{"formula": "BaBiAsB2O7", "sg": "R3", "xc": "hybrid DFT (HSE06)", "remark": "doubtful: it includes the strain energy of another functional's geometry", "formation energy referenced to the R32 phases of BaAs₂B₂O₇ and BaBi₂B₂O₇ [meV per atom]": -3.861}